Calculated properties

Q: What does HSE06 give for MgZn4Te2Se3 (space group P1) (remark: doubtful: it includes the strain energy of another functional's geometry)?
A: The mixing energy relative to MgZn4Se5 and MgZn4Te5 in the I-4 structure is 18.68 meV per atom.

Q: What does LDA give for MgZn4Te3Se2 (space group P1) (remark: doubtful: it includes the strain energy of another functional's geometry)?
A: The mixing energy relative to MgZn4Se5 and MgZn4Te5 in the I-4 structure is 19.87 meV per atom.

Q: What does LDA give for MgZn4Te4Se (space group I-4) (remark: doubtful: it includes the strain energy of another functional's geometry)?
A: The mixing energy relative to MgZn4Se5 and MgZn4Te5 in the I-4 structure is 17.35 meV per atom.